{"formula": "conversion of cyclo[CH(CH₃)CH₂N(CH₃)₂SiHO]* into SiHOCH(CH₂N(CH₃)₂)(CH₃)* on nickel(111)", "xc": "harmonic transition-state theory on optB88-vdW//rev-vdW-DF2", "remark": "the same calculation in rev-vdW-DF2 missed its lab check on barriers; only an estimate, as no saddle converged", "log10 of the forward rate coefficient in s⁻¹ at 200 °C": 9.2, "log10 of the forward rate coefficient in s⁻¹ at 300 °C": 9.8, "log10 of the forward rate coefficient in s⁻¹ at 400 °C": 10.3, "log10 of the reverse rate coefficient in s⁻¹ at 300 °C": 12.5}
{"formula": "CHNH₂* → CHNH* + H* on Al/Ru-terminated RuAl(110)", "xc": "harmonic transition-state theory on RPBE//rev-vdW-DF2", "log10 of the forward rate coefficient in s⁻¹ at 200 °C": 4.7, "log10 of the forward rate coefficient in s⁻¹ at 300 °C": 6.2, "log10 of the forward rate coefficient in s⁻¹ at 400 °C": 7.3, "log10 of the reverse reaction rate per site in s⁻¹ at unit coverages and 300 °C": 0.0}